actinium tin bromide AcSn₂Br₇ in P2₁, monoclinic, gap: HSE06 / the Bethe-Salpeter equation (on r²SCAN's bands, from HSE06's gap) / photon energy of the first bright exciton (counted from HSE06's gap) 3.27 eV
AlP (aluminum phosphide) in Pbca, orthorhombic / r2SCAN / volume 22 Å³ per atom
nickel platinum oxide NiPt₃O₆ in Cmmm, orthorhombic / r²SCAN+U / formation energy -0.8 eV per atom
cesium lead indium selenide CsPb₂InSe₆ in P1, triclinic / HSEsol / net magnetic moment 0.0 μB per atom
sodium barium bismuth hydride NaBa₂BiH₂ in Pnma, orthorhombic / r2SCAN / density 4.65 g/cm³ / cohesive energy 2.72 eV/atom
manganese iron rhenium oxide MnFeRe₂O₈ in P1̄, triclinic / r²SCAN+U / largest atomic moment 4.04 μB / magnetisation 0.00 T / lead of parallel spins over the best other order -26 meV per magnetic atom
Mn₂FeAsO₈ in Immm, orthorhombic / r²SCAN+U / formation energy -1.7 eV per atom
CuAsSe in Pnma, orthorhombic / r²SCAN+rVV10 / formation energy -0.2 eV per atom